transition-state theory on HSE06-D3(BJ)//r²SCAN+rVV10 predicts that the etch step (*O)SiF3 + HF(g) + H2O(g) → *OH + H2O(g) + SiF4(g) (HF breaking the last Si-O back bond, with H2O as the proton's relay; once the site has reacted with 1 HF) on amorphous SiO2 slab carrying 4.1 F atoms per nm² of surface (at the Si that starts bonded to F at 1.56, F at 1.57, F at 1.57 and O at 1.61 Å, whose 1.61 Å bond breaks, 1.45 nm² cell) (remark: r2SCAN+rVV10 missed its lab check on barriers; one patch of a glass that a learned potential made; one site of one small amorphous model; the products lie above the transition state; the saddle may be that of another motion; the surface is metastable, as it has a lower form) has a log10 of the rate constant in s⁻¹ for reaction from the adsorbed state at 25 °C of 2.1, a log10 of the rate constant in s⁻¹ for reaction from the adsorbed state at 250 °C of 6.0 and a log10 of the rate constant in s⁻¹ for reaction from the adsorbed state at 600 °C of 8.0.